First-principles data

formula  space group  theory  remark  result  measured
ordered CuGa0.5Al0.5Se2  I-4  HSE  -  calculated Eg^dir 1.83 eV  -
MnO5V2  Cmcm  HSE  -  calculated Eg^dir 1.75 eV  -
Ca5N5P  Pbcm  HSE  -  calculated Eg^dir 2.94 eV  -
CdBeS2  Pna21  HSE  -  calculated Eg^dir 3.63 eV  -
Se4Sn2Zr  Pbam  HSE  -  calculated Eg^dir 1.05 eV  -
chlormanganokalite (Cl6K4Mn)  -  HSE  -  calculated Eg^dir 5.55 eV  -
Cu4Dy4K2S9  C2/m  HSE  4f levels left out  calculated Eg^dir 1.95 eV  -
AgBaFSe  P4/nmm  HSE  -  calculated Eg^dir 2.27 eV; calculated band gap in the presence of spin-orbit coupling 2.16 eV  -
aragonite-type CO3Sr  -  HSE  -  calculated Eg^dir 6.50 eV; crystallographic density Dx 3.74 g/cm^3; energy relative to the most stable decomposition products -461 meV atom⁻¹  density = 3.7 g/cm³ (strontianite, 298 K)
ordered Mg0.25Cd0.5Zn0.25Se  I-4  HSE  -  calculated Eg^dir 2.19 eV; calculated band gap in the presence of spin-orbit coupling 2.06 eV  -
ordered CuGaTe0.5Se1.5  C2  HSE  -  calculated Eg^dir 1.30 eV  -
HfHgS2  R-3m  HSE  -  calculated Eg^dir 0.69 eV  -